DFT results

CaCu2Zn3 [P6/mmm] by r2SCAN -> density of states within about 0.4 eV of the Fermi energy 0.419 states/eV per atom
SrScPt2In [I-4m2], Zr substituting for Sc, 1 in 5 by TM -> density of states within about 0.4 eV of the Fermi energy 0.673 states/eV per atom